Compound; Space group; Case; Functional; Remark; Result
SiO₂ on (001)-oriented Si₀.₇₅Ge₀.₂₅ strained to match the silicon lattice; -; "Ge atom (bonded to 1 H at 1.67 Å, 2 Si at 2.37 Å and 1 Ge at 2.41 Å; bonded to the added H; 5.9 Å into the Si0.75Ge0.25 from the interface) at interstitial H (charge +1; 6.8 Å into the Si0.75Ge0.25 from the interface) in a stack"; HSE06 ΔSCF; "atoms' shifts narrowly missed their lab check; one small model of the interface; the alloy is an ordered stand-in"; shift in the germanium 2p core-electron binding energy from its mean inside the pristine Si₀.₇₅Ge₀.₂₅ 1.10 eV
reaction Co(acac)3* → Co(acac)2* + acac* on Co/Si-terminated CoSi2(110); -; acac: acetylacetonate; rev-vdW-DF2; "this method missed its lab check; DFT didn't follow the whole path"; "activation barrier relative to the adsorbed reactant 0.74 eV; transition-state energy relative to the gas-phase reactant -1.21 eV"
HfO₂ on SiO₂/Si(110); -; "O atom (bonded to 2 Si at 1.62 to 1.65 Å with an angle of 140°; 4.4 Å from the defect's centre; 0.6 Å into the amorphous SiO2 from the Si/SiO2 interface at the channel's lower face) at interstitial H (charge -1; 0.6 Å into the amorphous SiO2 from the SiO2/HfO2 interface nearest the channel's lower face) in a stack"; r2SCAN ΔSCF on HSE06 geometries; "atoms' shifts narrowly missed their lab check; one small model of the interface"; shift in the oxygen 1s binding energy from its average in the interior of the amorphous SiO₂ on the channel's upper face in the structure without the defect -0.95 eV
bare AlN(10-10); -; ordered monolayer of the carboxylic acid C13H10O2 (R-COOH → RCOO* + H*, R = biphenyl-4-yl, H* on a surface anion), 2.59 molecules per nm², 2 per cell; rev-vdW-DF2; "this kind of calculation missed its lab check; such changes were mostly too negative"; surface-dipole contribution to the work function change on coating (vacuum-level step, no band bending) -1.47 eV
peroxyacetic acid oxidation of the Ge-Ge bond in Ge(SiH₃)₂(OH)-GeH₃, a cluster model of SiGe, in water; -; oxidation in a single elementary step, 1 molar etchant, 3 more waters included explicitly; LC-ωPBE-D3(BJ)/SMD//B3LYP-D4; this method missed its lab check; Gibbs energy barrier ΔG‡ from separated reactants, Ge-Ge and O-O rupture with 2 Ge-O bonds formed and H transfer, 25 °C 144.9 kJ/mol
m-HfO₂; -; silicon-on-hafnium substitution next to an yttrium-on-hafnium substitution, charge 0, spin 1/2, about C1 symmetry, nucleus: Si with 5 O at 1.67 to 1.84 Å, part of the defect, 2.95 Å from the atom with the most spin; DD-PBE0 on HSE06 geometries; "a lower, rearranged state exists; the isotropic part lacks core polarization"; "isotropic ²⁹Si hyperfine parameter A_iso 17.2 MHz; anisotropic part b of the silicon-29 hyperfine interaction (where A∥ = a + 2b) -0.38 MHz"
4H-SiC; P63mc; vanadium (V, which isn't a vacancy) on Si's site next to interstitial F, 4H polytype, charge 0, on the Si site with 4 C at 1.89 to 1.90 Å, atom: C with 3 Si at 1.86 to 1.93 Å, 1 V at 1.97 Å and 1 F at 2.28 Å, 2.0 Å from the defect; DFT (r2SCAN); -; "ground-state Bader charge of C -2.27 e; change in C Bader charge relative to the perfect crystal 0.46 e"
CHC(O)CHCC* + O* → CCCHC(C)O* + OH* on Rh(100); -; -; optB88-vdW//rev-vdW-DF2; not checked against measurements; energy change of the surface reaction, each species adsorbed on its own 0.01 eV
bare TiN(100) surface; -; "surface Ti atom (bonded to H and 5 N; 0.1 Å above the adsorbate-free surface's top heavy atom) beside the adsorbed product of the step H2S → SH* + H* (H2S dissociates at a bond to H), areal coverage of 0.86 per square nanometer"; RPBE ΔSCF on r2SCAN+rVV10 geometries; "its lab check passed, but had no case like this; the product may have lower forms"; titanium 2p3/2 core-electron binding energy shift (ΔCEBE) from the same level in the substrate 0.19 eV
amorphous In-Ga oxide (In:Ga = 2:1); -; "O atom (bonded to 2 In and 1 Ga; 2.43 Å from the defect) at an O vacancy (charge +2; the missing O was bonded to 4 In; nearest metals In at 1.8 Å, In at 2.3 Å, In at 2.5 Å, In at 2.8 Å and Ga at 3.5 Å)"; DFT (r2SCAN); "not checked against measurements; a learned potential made the glass; includes a lasting rearrangement of the glass; without the cell's charged background, about 0.2 eV higher per unit of positive charge; with the core hole its sign may differ"; "initial-state oxygen 1s core-electron binding energy minus its mean value in the film without defects -0.33 eV; initial-state O 1s core-level shift (CLS) from the same atom's binding energy in the pristine structure 0.32 eV"
reaction of adsorbed HCOOH with adsorbed Cl to give adsorbed HCOO and adsorbed HCl on Ir(111) pre-covered with 7.8 Cl atoms per nm²; -; A = 1.03 nm²; r2SCAN+rVV10//rev-vdW-DF2; "not checked against measurements; the search may have missed a lower arrangement of the layer"; energy change of the surface reaction, each species adsorbed on its own 0.06 eV
Cr at the Ir(111)/α-quartz SiO₂(0001) coincidence interface with O-terminated SiO₂; -; 0.83 nm² of interface per solute atom, surface cell ratio 13:4, relative rotation 13.9°, residual SiO₂ strain -0.4% / -0.4%; DFT (PBEsol); "the same calculation in r2SCAN missed its lab check; an idealized interface, with no sites tried inside the SiO2; the partner has distorted; the fracture surfaces are metastable; the bare oxygen-rich face may have a lower form"; Rice-Wang change in cleavage work per impurity atom (negative when embrittling), impurity left on the Ir side of the cleaved interface 0.49 eV
wurtzite GaN; -; aluminum-on-gallium substitution next to a missing nitrogen atom, spin-polarized, total moment 0 μB at charge state +3 and 1 μB at charge state +2; DFT (r2SCAN); "one charge is never the lowest (negative U); the pair isn't bound at some charges; such values missed their lab check"; emission FWHM at 0 K for electron capture in charge state +3 0.40 eV
Ni(CH₂CHCH₂)₂* → Ni(CH₂CHCH₂)(CH₂CHCH)* + H* on Al/Ni-terminated NiAl(110) with 5.3 preadsorbed C₂H₅ per nm²; -; A = 0.94 nm²; RPBE//rev-vdW-DF2; "the layer has a lower arrangement that the search missed; the layer rearranges into a higher form than its reference, and a lower one may exist; it binds differently on the clean surface"; transition-state destabilisation relative to the clean surface, both energies referenced to the gas (positive = less stable) 2.58 eV
IrSi; Pnma; Be on Si's site, rich limits set by the pure elements or spontaneous vacancies, ignoring other compounds; DFT (r2SCAN); not checked against measurements; "defect formation energy of dissolved Be, Ir-rich chemical potentials, bulk Be reference -0.24 eV; defect formation energy of dissolved Be, Si-rich chemical potentials, bulk Be reference 1.22 eV"
Ge substituting for the Ga of a Ga dangling bond with three N back-bonds near the interface of SiO₂ on the polar faces of Al₀.₂₅Ga₀.₇₅N; -; in Al₀.₂₅Ga₀.₇₅N, 0.6 Å from the metal-polar Al₀.₂₅Ga₀.₇₅N(0001)/SiO₂ interface (no. 1); TASK; "one site in one model; shallow levels aren't counted; includes a wider rearrangement of the stack; the carrier is trapped on other atoms nearby"; "stable charge state at the VBM of Al₀.₂₅Ga₀.₇₅N 2 e; stable charge state for the Fermi level at the Al₀.₂₅Ga₀.₇₅N conduction band minimum -1 e"